With DFT-r2SCAN, we obtain for O3 Sb1 Sc1 (Pnma, #62) a Wulff-averaged surface energy of 0.44 J/m^2, a percentage of total facet area from the dominant form in the equilibrium morphology of 52 %, a degree of flatness of the equilibrium particle shape of 2.37, a Wulff shape elongation of 1.14, a sphericity of the Wulff shape of 0.79 and a nanoparticle formation energy (size 5 nm) of -2.424 eV per atom.
With DFT-r2SCAN, we obtain for Gd2Ti2O7 (gadolinium titanate) (Fd-3m, #227) a Wulff-averaged surface energy of 1.05 J/m^2, a degree of flatness of the equilibrium particle shape of 1, a Wulff shape elongation of 1, a sphericity of the Wulff shape of 0.91 and a nanoparticle formation energy (size 5 nm) of -3.486 eV per atom.
Calculations on CsSrRu4As4 (P4/mmm) with r²SCAN+rVV10 yield a Wulff-averaged surface energy of 0.92 J/m^2, a percentage of total facet area from the dominant form in the equilibrium morphology of 52 %, a degree of flatness of the equilibrium particle shape of 2.76, a Wulff shape elongation of 1, a sphericity of the Wulff shape of 0.80 and a nanoparticle formation energy (size 5 nm) of -0.441 eV per atom.
Calculations on N11 Ti9 (P4/mmm, #123) with DFT-r2SCAN yield a Wulff-averaged surface energy of 0.89 J/m^2, a percentage of total facet area from the dominant form in the equilibrium morphology of 55 %, a degree of flatness of the equilibrium particle shape of 2.48, a Wulff shape elongation of 1, a sphericity of the Wulff shape of 0.74 and a nanoparticle formation energy (size 5 nm) of -1.620 eV per atom.
In experiments on Al2O3 (phase not stated), the mean surface energy is 0.905 J/m² (polycrystal). Calculations on theta-alumina with DFT-r2SCAN (remark: with most of the surface rearranged) yield a Wulff-averaged surface energy of 1.05 J/m^2, a percentage of total facet area from the dominant form in the equilibrium morphology of 47 %, a degree of flatness of the equilibrium particle shape of 1.41, a Wulff shape elongation of 1.1, a sphericity of the Wulff shape of 0.81 and a nanoparticle formation energy (size 5 nm) of -3.197 eV per atom.
With r²SCAN+rVV10, we obtain for Ga1 La3 N1 (Pm-3m, #221) a Wulff-averaged surface energy of 1.05 J/m^2, a percentage of total facet area from the dominant form in the equilibrium morphology of 41 %, a degree of flatness of the equilibrium particle shape of 1, a Wulff shape elongation of 1, a sphericity of the Wulff shape of 0.96 and a nanoparticle formation energy (size 5 nm) of -0.768 eV per atom.
Calculations on Ba4Sc2Nb10O17F2 (I4/mmm) with DFT-r2SCAN yield a Wulff-averaged surface energy of 0.65 J/m^2, a percentage of total facet area from the dominant form in the equilibrium morphology of 66 %, a degree of flatness of the equilibrium particle shape of 4, a Wulff shape elongation of 1, a sphericity of the Wulff shape of 0.65 and a nanoparticle formation energy (size 5 nm) of -2.752 eV per atom.
Calculations on CsAlTe2 (C2/c) with r²SCAN+rVV10 yield a Wulff-averaged surface energy of 0.31 J/m^2, a percentage of total facet area from the dominant form in the equilibrium morphology of 31 %, a degree of flatness of the equilibrium particle shape of 1.46, a Wulff shape elongation of 1.01, a sphericity of the Wulff shape of 0.90 and a nanoparticle formation energy (size 5 nm) of -0.911 eV per atom.
With r²SCAN+rVV10, we obtain for ordered Hf0.3125Ti0.6875O2 (I-4m2, #119) a Wulff-averaged surface energy of 1.02 J/m^2, a percentage of total facet area from the dominant form in the equilibrium morphology of 73 %, a degree of flatness of the equilibrium particle shape of 1, a Wulff shape elongation of 1.35, a sphericity of the Wulff shape of 0.90 and a nanoparticle formation energy (size 5 nm) of -3.385 eV per atom.
With DFT-r2SCAN, we obtain for Cu2 Li1 Nb1 (I-4, #82) (face: (0 0 1)) a Wulff-averaged surface energy of 0.78 J/m^2, a percentage of total facet area from the dominant form in the equilibrium morphology of 61 %, a degree of flatness of the equilibrium particle shape of 3.15, a Wulff shape elongation of 1, a sphericity of the Wulff shape of 0.73 and a nanoparticle formation energy (size 5 nm) of 0.242 eV per atom.
With r²SCAN+U, we obtain for Cr2 Cu1 K1 O4 (P-3m1, #164) a Wulff-averaged surface energy of 0.87 J/m^2, a percentage of total facet area from the dominant form in the equilibrium morphology of 56 %, a degree of flatness of the equilibrium particle shape of 1.06, a Wulff shape elongation of 1, a sphericity of the Wulff shape of 0.87 and a nanoparticle formation energy (size 5 nm) of -1.857 eV per atom.
With DFT-r2SCAN, we obtain for orthorhombic sodium tantalate (Pnma, #62) a Wulff-averaged surface energy of 1.25 J/m^2, a percentage of total facet area from the dominant form in the equilibrium morphology of 36 %, a degree of flatness of the equilibrium particle shape of 1.02, a Wulff shape elongation of 1, a sphericity of the Wulff shape of 0.93 and a nanoparticle formation energy (size 5 nm) of -2.781 eV per atom.
Calculations on Cd4 N4 Ti5 (P-3m1, #164) with DFT-r2SCAN yield a Wulff-averaged surface energy of 0.75 J/m^2, a percentage of total facet area from the dominant form in the equilibrium morphology of 57 %, a degree of flatness of the equilibrium particle shape of 2.73, a Wulff shape elongation of 1, a sphericity of the Wulff shape of 0.73 and a nanoparticle formation energy (size 5 nm) of -1.137 eV per atom.
Calculations on La1 Ni4 Sc1 Y2 (Pmm2, #25) with DFT-r2SCAN yield a Wulff-averaged surface energy of 1.02 J/m^2, a percentage of total facet area from the dominant form in the equilibrium morphology of 38 %, a degree of flatness of the equilibrium particle shape of 1.52, a Wulff shape elongation of 1.06, a sphericity of the Wulff shape of 0.88 and a nanoparticle formation energy (size 5 nm) of -0.167 eV per atom.
With DFT-r2SCAN, we obtain for RbV16S4 (Cmmm) (face: (1 0 0)) a Wulff-averaged surface energy of 0.70 J/m^2, a percentage of total facet area from the dominant form in the equilibrium morphology of 71 % and a Wulff shape elongation of 1.
Calculations on Ca2 Mo2 O12 Rb1 Re1 (C2/c, #15) with DFT-r2SCAN yield a Wulff-averaged surface energy of 0.27 J/m^2, a percentage of total facet area from the dominant form in the equilibrium morphology of 54 %, a degree of flatness of the equilibrium particle shape of 2.8, a Wulff shape elongation of 1.01, a sphericity of the Wulff shape of 0.78 and a nanoparticle formation energy (size 5 nm) of -2.453 eV per atom.